DFT results

| crystal | case | functional | remark | reaction energy ΔEr to the isolated products [eV] | ΔE(ads. products), pre-desorption reaction energy [eV] | product desorption energy [eV] |
|---|---|---|---|---|---|---|
| H-covered Si(001)-2×1, with its top two layers of Ge | reaction H* + H* → H2(g) (recombinative desorption) with one atom from each of two neighbouring top atoms that aren't dimerised (GeH-H and GeH-H), cell cross-section 2.36 nm² parallel to the surface | RPBE//r2SCAN+rVV10 | not checked against measurements | -0.35 | -0.32 | -0.03 |